Crystal	Symmetry	System	Method	Remark	Result
cubic ruthenium aluminide (RuAl)	Pm$\bar{3}$m	$\mathrm{S_{i}}$ defect, most stable site, S next to 2 Al and 4 Ru	r2SCAN meta-GGA	-	vibrational energy ħω of S in the fixed host (lowest of three modes) 54 meV; vibrational energy ħω of S in the fixed host (middle of three modes) 54 meV; vibrational energy ħω of S in the fixed host (highest of three modes) 58 meV
orthorhombic titanium disilicide (TiSi$_{2}$)	Fddd	S hopping between interstitial positions, at rest S takes a site of Si and pushes that atom out, at the highest saddle for diffusion in three dimensions, S next to 4 Si and 5 Ti, host Si displaced off the lattice sites	r2SCAN meta-GGA	-	vibrational energy ħω of S in the fixed host (lower of two modes across the path) 32 meV; vibrational energy ħω of S in the fixed host (higher of two modes across the path) 36 meV
cubic tungsten (W)	Im$\bar{3}$m	$\mathrm{S_{i}}$ defect, most stable site, S next to 6 W	r2SCAN meta-GGA	-	vibrational energy ħω of S in the fixed host (lowest of three modes) 45 meV; vibrational energy ħω of S in the fixed host (middle of three modes) 45 meV; vibrational energy ħω of S in the fixed host (highest of three modes) 82 meV
TiN	Fm-3m	S trapped at a vacancy of N, S next to 6 Ti	r2SCAN meta-GGA	-	vibrational energy ħω of S in the fixed host (lowest of three modes) 53 meV; vibrational energy ħω of S in the fixed host (middle of three modes) 53 meV; vibrational energy ħω of S in the fixed host (highest of three modes) 53 meV
cubic palladium (Pd)	Fm$\bar{3}$m	S bound to a monovacancy, S next to 8 Pd	r2SCAN meta-GGA	run without spin, though r2SCAN would give the crystal moments	vibrational energy ħω of S in the fixed host (lowest of three modes) 21 meV; vibrational energy ħω of S in the fixed host (middle of three modes) 21 meV; vibrational energy ħω of S in the fixed host (highest of three modes) 26 meV